Formula & Space group & Theory & Number of electrons in occupied 3p states per Cl atom & Centre of gravity of the occupied Cl 3p states with respect to the top of the valence band [eV] \\
\hline
tetragonal NaBiGeCl6 & P4_2nm & r²SCAN+rVV10 & 5.5 & -2.51 \\